Calculated properties

When a sheet of monoclinic W₂MoS₅Se (Cm) (2L) is calculated with LAK (remark: doubtful), the ionisation energy is 5.65 eV. We ran LAK on a trigonal Te(0001) slab (11.9 Å thick layer) (remark: doubtful: it includes the strain energy of another functional's geometry) and found that its surface energy σ is 0.19 J/m².